Simulation summary

At the HSE06 on r²SCAN geometries level, F-43m GaAs with [P_As] = 1.4×10²¹ cm⁻³ (6.25% of As sites) (periodic array of neutral dopants, at the undoped r2SCAN lattice, no spin-orbit coupling) (remark: this method missed its lab check) shows a calculated doping-induced band gap change between the host-like band edges of 0.021 eV.
At the DFT-r2SCAN level, cubic BN (F-43m) with S/(S+N) = 1.56% (1.3×10²¹ cm⁻³) (periodic array of neutral dopants, at the undoped r2SCAN lattice, no spin-orbit coupling) (remark: the same calculation in HSE06 missed its lab check) shows a calculated doping-induced band gap change between the host-like band edges of -0.144 eV.
At the LAK on r²SCAN geometries level, AlAs (F-43m) with Zn on 3.12% of the Al sites (6.8×10²⁰ cm⁻³) (periodic array of neutral dopants, at the undoped r2SCAN lattice, no spin-orbit coupling) (remark: the same calculation in HSE06 missed its lab check) shows a calculated doping-induced band gap change between the host-like band edges of -0.059 eV.
At the TASK on r²SCAN geometries level, cubic BN (F-43m) with Si/(Si+N) = 3.12% (2.7×10²¹ cm⁻³) (periodic array of neutral dopants, at the undoped r2SCAN lattice, site symmetry 3m, no spin-orbit coupling) (remark: not checked against measurements; another form is close in energy, and other methods may prefer it; other states lie between the host-like edges) shows a calculated doping-induced band gap change between the host-like band edges of 0.409 eV.
At the LAK on r²SCAN geometries level, titanium-doped silicon (Fd-3m) with a substitutional dopant concentration of 7.7×10²⁰ cm⁻³ (1.56 at.%) (periodic array of neutral dopants, at the undoped r2SCAN lattice, no spin-orbit coupling) (remark: the same calculation in HSE06 missed its lab check) shows a calculated doping-induced band gap change between the host-like band edges of -0.066 eV.
At the TASK on r²SCAN geometries level, Al-site-doped AlAs (F-43m) with 3.4×10²⁰ Ge atoms per cm³ (1.56% of that sublattice) (periodic array of neutral dopants, at the undoped r2SCAN lattice, no spin-orbit coupling) (remark: not checked against measurements; other states lie between the host-like edges) shows a calculated doping-induced band gap change between the host-like band edges of -0.006 eV.
At the HSE06 on r²SCAN+rVV10 geometries level, 2H-stacked WS2 (P63/mmc) in which antimony substitutes for 2.08% of the sulfur atoms (impurity density 7.7×10²⁰ cm⁻³) (bulk layered crystal, periodic array of neutral dopants, at the undoped r2SCAN+rVV10 lattice, no spin-orbit coupling) (remark: this method missed its lab check) shows a calculated doping-induced band gap change between the host-like band edges of -0.112 eV.
At the DFT-r2SCAN level, anatase TiO2 (I41/amd) with W on 3.12% of the Ti sites (9.1×10²⁰ cm⁻³) (periodic array of neutral dopants, at the undoped r2SCAN lattice, no spin-orbit coupling) (remark: the same calculation in HSE06 missed its lab check) shows a calculated doping-induced band gap change between the host-like band edges of 0.071 eV.
According to TASK on r²SCAN geometries, Zn-site-doped ZnSe (F-43m) with 3.4×10²⁰ Li atoms per cm³ (1.56% of that sublattice) (periodic array of neutral dopants, at the undoped r2SCAN lattice, no spin-orbit coupling) (remark: the same calculation in HSE06 missed its lab check) has a calculated doping-induced band gap change between the host-like band edges of 0.013 eV.
At the TASK on r²SCAN geometries level, B-doped InGaZnO4 (R3m, 6.25% of Zn sites, 7.7×10²⁰ cm⁻³) (crystal with Ga and Zn in separate layers, periodic array of neutral dopants, at the undoped r2SCAN lattice, site symmetry m, no spin-orbit coupling) (remark: the same calculation in HSE06 missed its lab check; another form is close in energy, and other methods may prefer it) shows a calculated doping-induced band gap change between the host-like band edges of -0.049 eV.
At the HSE06 on r²SCAN geometries level, F-43m BP with [Ge_B] = 1.3×10²¹ cm⁻³ (3.12% of B sites) (periodic array of neutral dopants, at the undoped r2SCAN lattice, no spin-orbit coupling) (remark: this method missed its lab check) shows a calculated doping-induced band gap change between the host-like band edges of -0.122 eV.
According to DFT-r2SCAN, InSb (F-43m) with Mg on 3.12% of the In sites (4.5×10²⁰ cm⁻³) (periodic array of neutral dopants, at the undoped r2SCAN+rVV10 lattice, no spin-orbit coupling) (remark: the same calculation in HSE06 missed its lab check) has a calculated doping-induced band gap change between the host-like band edges of 0.064 eV.